DFT results

Task: estimate the r²SCAN+rVV10 result for NaAg3Ti2Se6 [P1].
Answer: compression modulus 51 GPa

Task: estimate the r²SCAN result for the (0001) Th4CSe3 surface [R-3m].
Answer: surface formation energy 1.23 J/m^2

Task: estimate the r²SCAN result for ordered Zr0.25Ti0.75 [Pmmn].
Answer: transport spin polarization (negative if minority spins dominate) 0.00 %, minimum plasma energy ħω_p over all directions 3.21 eV, maximum plasma frequency over all directions 3.32 eV, electron mean free path–resistivity product λρ_0 14.4 10⁻¹⁶ Ω m², ρλ along the best axis 13.1 10⁻¹⁶ Ω m² and ρ_0λ along the worst transport axis 15.6 10⁻¹⁶ Ω m²

Q: What does Boltzmann equation in r²SCAN give for MgGeN2 (magnesium germanium nitride) [I-42d] (temperature: 300)?
A: The average κ_L (r2SCAN, 300 K) is 67.3 W/m·K, the worst-direction phonon thermal conductivity k_ph at room temperature (Boltzmann transport, r2SCAN) is 65.56 W/m·K, the κ_L anisotropy (max/min) at room temperature from the r²SCAN phonon BTE is 1.08, the mean relative phonon linewidth at room temperature (BTE, r2SCAN) is 0.37 % and the coherence fraction κ_C/(κ_P + κ_C) at room temperature from r2SCAN BTE calculations is 0.56 %.

Q: What does r²SCAN+rVV10 give for ordered CdTe0.75Se0.25 [P-43m]?
A: The mass per unit volume is 5.74 g/cm3, the formation energy ΔE_cp relative to the most competing phases is 11 meV per atom and the cohesive energy is 2.50 eV/atom.

Q: What does HSE06 give for changchengite (BiIrS)?
A: The calculated smallest valence-to-conduction band separation at the same k-point is 1.77 eV.

Q: What does Boltzmann equation in PET-MAD, on a structure that the potential relaxed and DFT didn't give for K3NiH4F [P4/mbm] (temperature: 300)?
A: The mean ratio of phonon linewidth to phonon frequency at room temperature from the Boltzmann equation with MLIP force constants is 11.10 %.

Task: estimate the r²SCAN+rVV10 result for TlBaSn2O6 [Fm-3m].
Answer: cell volume per atom 13.6 Å3/atom

Q: What does optB86b-vdW give for BiRu3IrTe3Se4 [R3]?
A: The mass per unit volume is 9.55 g/cm3 and the formation energy ΔE_cp relative to the most competing phases is 59 meV per atom.

Q: What does r²SCAN give for Co7ZnB4 [Amm2]?
A: The shear modulus of elasticity is 121 GPa and the Young's modulus is 312 GPa.

Q: What does HSE06+D3 give for YInTeSe [R3m]?
A: The calculated band-gap energy is 0.49 eV.

Task: estimate the r²SCAN result for α-gadolinium pyrosilicate.
Answer: calculated band-gap energy 4.38 eV

Task: estimate the r²SCAN+U result for Y2AlMoO6 [P21/c].
Answer: shear modulus of elasticity 93 GPa and Young's modulus 241 GPa

Q: What does r²SCAN give for Pb6ZrO8 [I4/mmm]?
A: The ΔH_f is -1.68 eV/atom.

Task: estimate the r²SCAN result for the (11-22) K4PtHf4O12 surface [P-3m1] (remark: perhaps lowered by a distortion).
Answer: surface formation energy 1.23 J/m^2

Q: What does r²SCAN give for HfBeBC [P-3m1]?
A: The phonon-limited resistivity at room temperature along the most conductive direction (r2SCAN) is 25.97 μΩ-cm, the ratio of the largest to the smallest principal resistivity calculated with r2SCAN is 1.15, the electrical resistivity due to phonon scattering at 77 K, calculated with Ziman's formula and the r2SCAN functional is 2.23 μΩ-cm, the relative temperature coefficient of the electron-phonon resistivity, d(ln ρ)/dT, at room temperature is 0.510 % per K, the electron transport lifetime τ_tr at room temperature (Drude model, r2SCAN) is 11.4 fs and the unscreened plasma frequency ω_p from the r²SCAN functional is 3.98 eV.

Task: estimate the r²SCAN+U result for ZnMnIn4O8 [F-43m].
Answer: ΔH_f -1.90 eV/atom

Q: What does r²SCAN give for V2ReMn [Fm-3m]?
A: The net magnetic moment μ is 0.04 μ_B/atom.

Q: What does r²SCAN+rVV10 give for DyInI3Br [P21/c]?
A: The mass per unit volume is 5.03 g/cm3.

Task: estimate the r²SCAN result for Cs3Nb2SbO6F6 [P2/c].
Answer: mass per unit volume 5.07 g/cm3, formation energy ΔE_cp relative to the most competing phases -3 meV per atom and cohesive energy 5.05 eV/atom

Q: What does a learned potential, quasi-harmonic to first order, on a structure that the potential relaxed and DFT didn't give for SrRh2O4 [Pnma]?
A: The MLIP-predicted c-axis CTE at room temperature is 5.4 ppm/°C.

Q: What does r²SCAN give for the (100) Zn2Sn2AsP3 surface [C2] (remark: may be polar)?
A: The surface formation energy is 1.00 J/m^2.

Task: estimate the r²SCAN+rVV10 result for Ag2MgSiTe4 [I-4].
Answer: net magnetic moment μ 0.00 μ_B/atom

Q: What does HSE06 give for Ba3Al6Ge2O16 [P1]?
A: The calculated smallest valence-to-conduction band separation at the same k-point is 5.58 eV and the calculated band gap with SOC is 5.45 eV.